CaTi2Ir2 [I4/mmm, No. 139], (100) slab, 4.2-Å-thick slab / DFT-r2SCAN / theoretical Eg 0.00 eV